Calculated properties

Mg3ZnS4 in P-43m by vdW-DF → volume 23.5 A^3/atom
RbAsH4 in C2 by PBEsol → lowest zone-center optical phonon frequency (negative if imaginary) 52.11 1/cm